- Pb3SnS4 (R-3m), -1.2% biaxial strain in the (0001) plane: DFT-HSE06 atomic volume 25.8 Å^3/atom
- Zr2BiAsSe2 (Cm): DFT (LDA) density of states within about 0.4 eV of the Fermi energy 0.202 states/eV per atom, mixing enthalpy with respect to Immm ZrAsSe and Immm ZrBiSe -10.42 meV/atom